Computed values

| Crystal | Space group | Theory | Result |
|---|---|---|---|
| Pd$_{6}$Ag$_{3}$Sb | P2$_{1}$/m | DFT-r2SCAN | V$_{zz}$ at the Sb nucleus -8.68 ×10²¹ V/m²; (V$_{xx}$ − V$_{yy}$)/V$_{zz}$ at the Sb site 0.61; Sb quadrupolar coupling constant C$_{Q}$ (absolute value) 114 MHz; highest Sb NQR frequency 32.2 MHz |
| La$_{2}$Ti$_{2}$O$_{7}$ pyrochlore | - | DFT-r2SCAN | V$_{zz}$ at the La nucleus -20.7 ×10²¹ V/m²; (V$_{xx}$ − V$_{yy}$)/V$_{zz}$ at the La site 0.00; La quadrupolar coupling constant C$_{Q}$ (absolute value) 103 MHz; highest La NQR frequency 22.1 MHz; V$_{zz}$ at the Ti nucleus 1.95 ×10²¹ V/m²; (V$_{xx}$ − V$_{yy}$)/V$_{zz}$ at the Ti site 0.00 |
| CaFeIrP$_{2}$ | I-4m2 | DFT-r2SCAN | V$_{zz}$ at the Ca nucleus -1.45 ×10²¹ V/m²; (V$_{xx}$ − V$_{yy}$)/V$_{zz}$ at the Ca site 0.00; Ca quadrupolar coupling constant C$_{Q}$ (absolute value) 1.43 MHz; highest Ca NQR frequency 0.307 MHz; V$_{zz}$ at the Fe nucleus 2.50 ×10²¹ V/m²; (V$_{xx}$ − V$_{yy}$)/V$_{zz}$ at the Fe site 0.17 |
| Ba$_{2}$MgAsP | Cmc2$_{1}$ | r2SCAN+rVV10 | V$_{zz}$ at the Mg nucleus -0.70 ×10²¹ V/m²; (V$_{xx}$ − V$_{yy}$)/V$_{zz}$ at the Mg site 0.74; Mg quadrupolar coupling constant C$_{Q}$ (absolute value) 3.36 MHz; highest Mg NQR frequency 0.928 MHz; V$_{zz}$ at the As nucleus -5.44 ×10²¹ V/m²; (V$_{xx}$ − V$_{yy}$)/V$_{zz}$ at the As site 0.38 |
| NaPuO(AsO$_{4}$) | C2/c | r2SCAN+U | V$_{zz}$ at the Na nucleus -1.58 ×10²¹ V/m²; (V$_{xx}$ − V$_{yy}$)/V$_{zz}$ at the Na site 0.56; Na quadrupolar coupling constant C$_{Q}$ (absolute value) 3.98 MHz; highest Na NQR frequency 2.09 MHz; V$_{zz}$ at the As nucleus -1.39 ×10²¹ V/m²; (V$_{xx}$ − V$_{yy}$)/V$_{zz}$ at the As site 0.60 |
| Mg$_{8}$CuIn$_{2}$ | Immm | DFT-r2SCAN | V$_{zz}$ at the Cu nucleus 1.22 ×10²¹ V/m²; (V$_{xx}$ − V$_{yy}$)/V$_{zz}$ at the Cu site 0.90; Cu quadrupolar coupling constant C$_{Q}$ (absolute value) 6.47 MHz; highest Cu NQR frequency 3.64 MHz; V$_{zz}$ at the In nucleus -3.50 ×10²¹ V/m²; (V$_{xx}$ − V$_{yy}$)/V$_{zz}$ at the In site 0.22 |
| La$_{2}$YRh$_{2}$ | P4/mbm | DFT-r2SCAN | V$_{zz}$ at the Rh nucleus -3.45 ×10²¹ V/m²; (V$_{xx}$ − V$_{yy}$)/V$_{zz}$ at the Rh site 0.58 |
| La2Fe2Sn2C | C2/m | DFT-r2SCAN | V$_{zz}$ at the Sn nucleus 16.8 ×10²¹ V/m²; (V$_{xx}$ − V$_{yy}$)/V$_{zz}$ at the Sn site 0.59; V$_{zz}$ at the C nucleus -2.65 ×10²¹ V/m²; (V$_{xx}$ − V$_{yy}$)/V$_{zz}$ at the C site 0.20 |
| C12H14AgN3O3S | #7 | r2SCAN+rVV10 | V$_{zz}$ at the Ag nucleus -15.5 ×10²¹ V/m²; (V$_{xx}$ − V$_{yy}$)/V$_{zz}$ at the Ag site 0.31; V$_{zz}$ at the S nucleus -0.79 ×10²¹ V/m²; (V$_{xx}$ − V$_{yy}$)/V$_{zz}$ at the S site 0.27; S quadrupolar coupling constant C$_{Q}$ (absolute value) 1.32 MHz; highest S NQR frequency 0.668 MHz |
| Mn$_{2}$NiPtSb$_{2}$ | R3m | DFT-r2SCAN | V$_{zz}$ at the Ni nucleus -0.31 ×10²¹ V/m²; (V$_{xx}$ − V$_{yy}$)/V$_{zz}$ at the Ni site 0.00; Ni quadrupolar coupling constant C$_{Q}$ (absolute value) 1.20 MHz; highest Ni NQR frequency 0.599 MHz |
| C$_{10}$H$_{16}$Li$_{4}$N$_{2}$O$_{10}$ | P-1 | r2SCAN+rVV10 | V$_{zz}$ at the N nucleus -11.6 ×10²¹ V/m²; (V$_{xx}$ − V$_{yy}$)/V$_{zz}$ at the N site 0.03; N quadrupolar coupling constant C$_{Q}$ (absolute value) 5.75 MHz; highest N NQR frequency 4.35 MHz |
| Tl$_{2}$Ru$_{2}$O$_{7}$ pyrochlore | - | DFT-r2SCAN | V$_{zz}$ at the Tl nucleus -26.6 ×10²¹ V/m²; (V$_{xx}$ − V$_{yy}$)/V$_{zz}$ at the Tl site 0.22; V$_{zz}$ at the Ru nucleus -12.6 ×10²¹ V/m²; (V$_{xx}$ − V$_{yy}$)/V$_{zz}$ at the Ru site 0.19; Ru quadrupolar coupling constant C$_{Q}$ (absolute value) 141 MHz; highest Ru NQR frequency 41.9 MHz |
| YAuZn$_{2}$ | Cmcm | DFT-r2SCAN | V$_{zz}$ at the Y nucleus 4.97 ×10²¹ V/m²; (V$_{xx}$ − V$_{yy}$)/V$_{zz}$ at the Y site 0.18; V$_{zz}$ at the Zn nucleus -2.61 ×10²¹ V/m²; (V$_{xx}$ − V$_{yy}$)/V$_{zz}$ at the Zn site 0.73; Zn quadrupolar coupling constant C$_{Q}$ (absolute value) 7.69 MHz; highest Zn NQR frequency 2.13 MHz |
| Mn$_{3}$Fe$_{2}$Sb(PO$_{4}$)$_{6}$ | P1 | r2SCAN+U | V$_{zz}$ at the Sb nucleus 4.46 ×10²¹ V/m²; (V$_{xx}$ − V$_{yy}$)/V$_{zz}$ at the Sb site 0.91; Sb quadrupolar coupling constant C$_{Q}$ (absolute value) 58.5 MHz; highest Sb NQR frequency 15.7 MHz |
| ZrFe$_{2}$SiP | I4mm | DFT-r2SCAN | V$_{zz}$ at the Si nucleus 2.62 ×10²¹ V/m²; (V$_{xx}$ − V$_{yy}$)/V$_{zz}$ at the Si site 0.00; V$_{zz}$ at the P nucleus 2.92 ×10²¹ V/m²; (V$_{xx}$ − V$_{yy}$)/V$_{zz}$ at the P site 0.00 |
| Fr$_{2}$KTlCl$_{6}$ | Fm-3m | r2SCAN+rVV10 | V$_{zz}$ at the Fr nucleus 0.00 ×10²¹ V/m²; V$_{zz}$ at the K nucleus 0.00 ×10²¹ V/m²; V$_{zz}$ at the Tl nucleus 0.00 ×10²¹ V/m²; V$_{zz}$ at the Cl nucleus 12.2 ×10²¹ V/m²; (V$_{xx}$ − V$_{yy}$)/V$_{zz}$ at the Cl site 0.00; Cl quadrupolar coupling constant C$_{Q}$ (absolute value) 24.1 MHz |
| LiSrNb$_{2}$O$_{6}$F | I-4m2 | DFT-r2SCAN | V$_{zz}$ at the Li nucleus 0.20 ×10²¹ V/m²; (V$_{xx}$ − V$_{yy}$)/V$_{zz}$ at the Li site 0.00; Li quadrupolar coupling constant C$_{Q}$ (absolute value) 0.198 MHz; highest Li NQR frequency 0.099 MHz; V$_{zz}$ at the Sr nucleus -2.62 ×10²¹ V/m²; (V$_{xx}$ − V$_{yy}$)/V$_{zz}$ at the Sr site 0.00 |
| Ga$_{2}$TeS$_{4}$ | I4/m | r2SCAN+rVV10 | V$_{zz}$ at the Ga nucleus -2.93 ×10²¹ V/m²; (V$_{xx}$ − V$_{yy}$)/V$_{zz}$ at the Ga site 0.00; Ga quadrupolar coupling constant C$_{Q}$ (absolute value) 12.1 MHz; highest Ga NQR frequency 6.06 MHz; V$_{zz}$ at the Te nucleus -139 ×10²¹ V/m²; (V$_{xx}$ − V$_{yy}$)/V$_{zz}$ at the Te site 0.00 |
| CaZnAl$_{3}$ | I-4m2 | DFT-r2SCAN | V$_{zz}$ at the Ca nucleus 1.03 ×10²¹ V/m²; (V$_{xx}$ − V$_{yy}$)/V$_{zz}$ at the Ca site 0.00; Ca quadrupolar coupling constant C$_{Q}$ (absolute value) 1.02 MHz; highest Ca NQR frequency 0.218 MHz; V$_{zz}$ at the Zn nucleus -2.67 ×10²¹ V/m²; (V$_{xx}$ − V$_{yy}$)/V$_{zz}$ at the Zn site 0.00 |
| K$_{2}$Co$_{3}$(P$_{2}$O$_{7}$)$_{2}$·2H$_{2}$O | P2$_{1}$/c | r2SCAN+U | V$_{zz}$ at the K nucleus -1.06 ×10²¹ V/m²; (V$_{xx}$ − V$_{yy}$)/V$_{zz}$ at the K site 0.80; K quadrupolar coupling constant C$_{Q}$ (absolute value) 1.55 MHz; highest K NQR frequency 0.855 MHz |
| C$_{18}$H$_{12}$N$_{2}$S$_{2}$ | C2 | r2SCAN+rVV10 | V$_{zz}$ at the N nucleus -7.71 ×10²¹ V/m²; (V$_{xx}$ − V$_{yy}$)/V$_{zz}$ at the N site 0.44; N quadrupolar coupling constant C$_{Q}$ (absolute value) 3.81 MHz; highest N NQR frequency 3.28 MHz; V$_{zz}$ at the S nucleus 20.1 ×10²¹ V/m²; (V$_{xx}$ − V$_{yy}$)/V$_{zz}$ at the S site 0.47 |
| RhPt$_{2}$Ga$_{8}$ | C2/m | DFT-r2SCAN | V$_{zz}$ at the Rh nucleus 4.86 ×10²¹ V/m²; (V$_{xx}$ − V$_{yy}$)/V$_{zz}$ at the Rh site 0.30 |
| TlCeCdBr6 | P-31c | r2SCAN+U | V$_{zz}$ at the Tl nucleus -1.28 ×10²¹ V/m²; (V$_{xx}$ − V$_{yy}$)/V$_{zz}$ at the Tl site 0.00; V$_{zz}$ at the Cd nucleus -0.54 ×10²¹ V/m²; (V$_{xx}$ − V$_{yy}$)/V$_{zz}$ at the Cd site 0.00; V$_{zz}$ at the Br nucleus -12.6 ×10²¹ V/m²; (V$_{xx}$ − V$_{yy}$)/V$_{zz}$ at the Br site 0.84 |
| Ca2RhNbO6 | P21/c | DFT-r2SCAN | V$_{zz}$ at the Ca nucleus -2.10 ×10²¹ V/m²; (V$_{xx}$ − V$_{yy}$)/V$_{zz}$ at the Ca site 0.19; Ca quadrupolar coupling constant C$_{Q}$ (absolute value) 2.07 MHz; highest Ca NQR frequency 0.442 MHz; V$_{zz}$ at the Rh nucleus 1.53 ×10²¹ V/m²; (V$_{xx}$ − V$_{yy}$)/V$_{zz}$ at the Rh site 0.70 |
| CsSnSeS$_{2}$ | P-1 | r2SCAN+rVV10 | V$_{zz}$ at the Se nucleus 48.9 ×10²¹ V/m²; (V$_{xx}$ − V$_{yy}$)/V$_{zz}$ at the Se site 0.97 |
| δ′-Ti$_{2}$N | - | DFT-r2SCAN | V$_{zz}$ at the Ti nucleus 6.26 ×10²¹ V/m²; (V$_{xx}$ − V$_{yy}$)/V$_{zz}$ at the Ti site 0.78; Ti quadrupolar coupling constant C$_{Q}$ (absolute value) 37.4 MHz; highest Ti NQR frequency 7.49 MHz; V$_{zz}$ at the N nucleus 0.14 ×10²¹ V/m²; (V$_{xx}$ − V$_{yy}$)/V$_{zz}$ at the N site 0.00 |
| Ti$_{3}$Mn$_{2}$In | P4/mmm | DFT-r2SCAN | V$_{zz}$ at the Mn nucleus 2.83 ×10²¹ V/m²; (V$_{xx}$ − V$_{yy}$)/V$_{zz}$ at the Mn site 0.00; Mn quadrupolar coupling constant C$_{Q}$ (absolute value) 22.6 MHz; highest Mn NQR frequency 6.78 MHz; V$_{zz}$ at the In nucleus -2.57 ×10²¹ V/m²; (V$_{xx}$ − V$_{yy}$)/V$_{zz}$ at the In site 0.00 |
| Co$_{4}$GeN | C2/c | DFT-r2SCAN | V$_{zz}$ at the Ge nucleus 7.43 ×10²¹ V/m²; (V$_{xx}$ − V$_{yy}$)/V$_{zz}$ at the Ge site 0.25; Ge quadrupolar coupling constant C$_{Q}$ (absolute value) 35.2 MHz; highest Ge NQR frequency 5.84 MHz; V$_{zz}$ at the N nucleus -1.15 ×10²¹ V/m²; (V$_{xx}$ − V$_{yy}$)/V$_{zz}$ at the N site 0.59 |
| Ta$_{4}$FeRh | P4/mcc | DFT-r2SCAN | V$_{zz}$ at the Rh nucleus -4.82 ×10²¹ V/m²; (V$_{xx}$ − V$_{yy}$)/V$_{zz}$ at the Rh site 0.00 |
| chalcopyrite LiInSe$_{2}$ | - | r2SCAN+rVV10 | V$_{zz}$ at the Li nucleus 0.023 ×10²¹ V/m²; (V$_{xx}$ − V$_{yy}$)/V$_{zz}$ at the Li site 0.00; Li quadrupolar coupling constant C$_{Q}$ (absolute value) 0.022 MHz; highest Li NQR frequency 0.011 MHz; V$_{zz}$ at the In nucleus 0.148 ×10²¹ V/m²; (V$_{xx}$ − V$_{yy}$)/V$_{zz}$ at the In site 0.00 |
| SrAl2Te2Se2 | Cccm | r2SCAN+rVV10 | V$_{zz}$ at the Sr nucleus -3.48 ×10²¹ V/m²; (V$_{xx}$ − V$_{yy}$)/V$_{zz}$ at the Sr site 0.19; Sr quadrupolar coupling constant C$_{Q}$ (absolute value) 25.7 MHz; highest Sr NQR frequency 4.27 MHz; V$_{zz}$ at the Al nucleus 0.78 ×10²¹ V/m²; (V$_{xx}$ − V$_{yy}$)/V$_{zz}$ at the Al site 0.64 |
| YCoRhGe$_{2}$ | I-4m2 | DFT-r2SCAN | V$_{zz}$ at the Rh nucleus -1.07 ×10²¹ V/m²; (V$_{xx}$ − V$_{yy}$)/V$_{zz}$ at the Rh site 0.30; V$_{zz}$ at the Ge nucleus 6.28 ×10²¹ V/m²; (V$_{xx}$ − V$_{yy}$)/V$_{zz}$ at the Ge site 0.52; Ge quadrupolar coupling constant C$_{Q}$ (absolute value) 29.8 MHz; highest Ge NQR frequency 4.85 MHz |